Calculated properties

antipolar orthorhombic (Pbca) Hf0.5Zr0.5O2 with Sn on 6.25% of the cation sites, clamped to the polar phase's (001) plane at +2% biaxial strain, in its own lowest orientation, one quasi-random Hf15Zr15Sn2O64 cell | r²SCAN+rVV10 | mean Sn charge state from Bader partitioning, positive for electron loss 2.58 e | mean Hf charge state from Bader partitioning, positive for electron loss 2.73 e | mean Zr charge state from Bader partitioning, positive for electron loss 2.69 e | mean O charge state from Bader partitioning, positive for electron loss -1.35 e